AsCa3N [Pnma], at a temperature of 300 K / DFT-r2SCAN / lattice thermal conductivity along the a axis 2.5 W/m·K / κ_lat (b axis) 2.3 W/m·K / lattice thermal conductivity along [001] 2.4 W/m·K
FeP4Ru [P2/m], at a temperature of 300 K / DFT-r2SCAN / lattice thermal conductivity along the a axis 42 W/m·K / κ_lat (b axis) 48 W/m·K / lattice thermal conductivity along [001] 41 W/m·K
Ca3SSe2 [P-3m1], at a temperature of 300 K / r2SCAN+rVV10 / lattice thermal conductivity (kL) 9.6 W/m·K / isotopically pure lattice thermal conductivity 10 W/m·K / κL at 100 nm grain size 6.3 W/m·K / lattice thermal diffusivity 6.1 mm²/s / ρc_v 1.57 MJ/(m³ K) / specific-heat-weighted anharmonic phonon linewidth in percent of frequency 0.75
In2S2Se [I4_1md], at a temperature of 300 K / r2SCAN+rVV10 / lattice thermal conductivity (kL) 1.5 W/m·K / isotopically pure lattice thermal conductivity 1.6 W/m·K / κL at 100 nm grain size 1.0 W/m·K / lattice thermal diffusivity 1.2 mm²/s / ρc_v 1.27 MJ/(m³ K) / specific-heat-weighted anharmonic phonon linewidth in percent of frequency 2.7